First-principles data

Task: estimate the DFT (r2SCAN) result for a neutral aluminum-on-calcium antisite (Al_Ca) in tetragonal Ca2MgAg3Al4 (P-4m2) (30-atom cell, from the pure elements) (remark: doubtful: it includes the strain energy of another functional's geometry).
Answer: formation energy 1.32 eV